{"compound": "Fe2CoNi9", "space_group": "P4/mmm", "method": "LDA", "E_f [eV atom⁻¹]": 0.0}
{"compound": "Ga2TiO5", "space_group": "Cmcm", "method": "revTPSS", "median energy of optical transitions [eV]": 7.035}
{"compound": "Ti2CdI4", "space_group": "C2/m", "method": "r²SCAN", "Hill-averaged shear modulus G_H [GPa]": 7.14, "aggregate Young's modulus Y (VRH) [GPa]": 17.71, "Poisson's ratio (Voigt–Reuss–Hill average)": 0.241, "polycrystalline longitudinal elastic wave velocity v_l [km/s]": 2.090, "polycrystalline transverse sound velocity [km/s]": 1.221, "Debye temperature from elastic wave velocities [K]": 122.7}
{"compound": "La3Ni2S6", "space_group": "I4/mmm", "system": "under biaxial strain of -2.4% in the (001) plane", "method": "r²SCAN", "electronic DOS in a window of about ±0.4 eV centered on the Fermi energy [states/eV per atom]": 0.422, "elastic strain energy [meV atom⁻¹]": 15.16, "average in-plane normal stress (+ tensile, − compressive) [GPa]": -4.763}
{"compound": "C16H48Ge4In2P2", "space_group": "P-1", "method": "HSE06+D3", "calculated VBM–CBM gap [eV]": 4.8}
{"compound": "Ta7Co6 mu phase", "system": "under biaxial strain of +1% in the (0001) plane", "method": "r²SCAN", "(0001) out-of-plane strain [%]": -0.741}
{"compound": "KLaTi2O6", "space_group": "Fm-3m", "method": "LDA+U", "incompressibility [GPa]": 204}
{"compound": "TiSi4C5", "space_group": "R3m", "system": "+2% uniaxial strain along [1-100], other dimensions held", "method": "GFN1-xTB (tight binding)", "electron band mass [mₑ]": 1.45}